First-principles data

## C interstitial near the SiO2/4H-SiC(1-100) interface, 1.0 Å into the amorphous SiO2 from interface 2, bonded to 1 C + 1 O at charge +2, bonded to 1 C + 1 O + 1 Si at charge -2
DFT-HSE06 results
remark: one site in one model; a metastable level; this method missed its lab check
Et − Ev (+2/+1), 4H-SiC: 0.39 eV
EC − E(+2/+1) for 4H-SiC: 2.75 eV
ε(+2/+1) − E_VBM, a-SiO2: 2.86 eV
trap level (+2/+1) below EC of a-SiO2: 4.61 eV